r²SCAN gives the (201) InRh2Th2 surface (space group P4/mbm) a r²SCAN adsorption energy E_ads of molecularly adsorbed CH4 of -0.18 eV and an E_FS(CH4 dissociation, adjacent fragments, r²SCAN) of 0.34 eV.
r²SCAN gives the (112) IrThP surface (space group I41md) a r²SCAN adsorption energy E_ads of molecularly adsorbed CH4 of -0.22 eV and an E_FS(CH4 dissociation, adjacent fragments, r²SCAN) of -0.56 eV.